C replacing O (CO) in alpha-aluminum oxide in R-3c (with the pure elements as reservoirs) was studied in HSE06 (remark: an unsure finite-size correction; not checked against measurements), where its formation energy with Fermi level at valence band top (charge +6) equals -2.54 eV.

Within r²SCAN, MoP (molybdenum phosphide) in P-6m2 (WC-type structure, in tension along [0001], other stresses relaxed) is found to have a volume change (at 15% tensile strain) of 3.9 %.

InAlP2 (P-4m2) with Mg on 6.25% of the In sites (6.8×10²⁰ cm⁻³) (ordered alloy, periodic array of neutral dopants, at the undoped r2SCAN lattice, no spin-orbit coupling) was studied in TASK on r2SCAN geometries (remark: the same calculation in HSE06 missed its lab check; the band edge that is followed isn't the host's outermost in this method), where its theoretical change in the band gap on doping (between the host-like band edges) equals 0.020 eV.

Within HSE06-D3(BJ)//r2SCAN+rVV10, the etch step *Ta + *OH + HI(g) → *Ta-I + H2O(g) (HI turning OH into H2O) on a-Ta2O5 surface with OH coverage of 4.7 nm⁻² (at a site with one Ta that starts bonded to O at 1.86, O at 1.90, O at 1.93, O at 1.97, O at 2.16 and O at 2.17 Å, 1.27 nm² cell) (remark: one patch of a glass that a learned potential made; the surface is metastable, as it has a lower form) is found to have a theoretical gap of the thin slab with its surface states (before the step) of 4.80 eV, a highest occupied level of the slab (before the step, relative to vacuum) of -7.42 eV, a lowest unoccupied level of the slab (before the step, relative to vacuum) of -2.62 eV, a theoretical gap of the thin slab with its surface states (after the step, with any gaseous product gone) of 3.92 eV, a highest occupied level of the slab (after the step, with any gaseous product gone, relative to vacuum) of -7.21 eV and a lowest unoccupied level of the slab (after the step, with any gaseous product gone, relative to vacuum) of -3.29 eV.

the transfer of one hydrogen atom from NH3* to the surface, leaving NH2*, on I-modified CoAl(110) (Al/Co-terminated, 3.3 preadsorbed I/nm²) (0.91 nm² cell) was studied in harmonic transition-state theory on optB88-vdW//rev-vdW-DF2 (remark: the same calculation in rev-vdW-DF2 missed its lab check on clean surfaces' barriers; any barrier to entering the layer is left out), where its log10 of the reaction probability per collision from the gas (300 °C, if the layer doesn't block it) equals -1.8.

The reaction Si-O + H2 → Si-H + H-O of one molecule with one Si-O bond in Al2SiO5 with an amorphous structure (at one 1.57 Å bond picked for a low transition state, with the attacked Si bonded to 4 O, and the leaving O to 1 Si and 1 Al at an angle of 121° to the bond) was studied in r2SCAN+rVV10 (remark: barely checked against measurements; a learned potential made the glass; other bonds change too; probably about 0.2 eV too low, to judge by coupled cluster on molecules; the search is unsure in glasses with a metal; the attacked bond doesn't fully break), where its transition-state energy (relative to the free gas and the empty glass) equals 1.67 eV and its activation barrier (from the molecule's lowest state beside the bond) equals 1.56 eV.

Within r²SCAN, an O atom (bonded to 3 Ga; 2.75 Å from the defect) at an O vacancy (charge +2; the missing O was bonded to 3 Ga; nearest metals Ga at 2.1 Å, Ga at 2.5 Å, Ga at 2.8 Å, Ga at 3.1 Å and Ga at 3.2 Å) in amorphous In-Ga oxide (In:Ga = 1:5) (remark: such values missed their lab check; a learned potential made the glass) is found to have a quadrupole coupling C_Q of ¹⁷O of 5.70 MHz and a field-gradient asymmetry η of 0.49.

Within rev-vdW-DF2, Ni ad-cluster of 3 atoms on Si(111) with full H termination, one H to each top Si atom (lowest form found, including any reaction with the surface) (remark: the same calculation in r2SCAN+rVV10 missed its lab check; an atom lies within the surface; it reacts with the surface, and a lower structure may well be missing) is found to have an energy per atom relative to the bulk metal of 0.69 eV.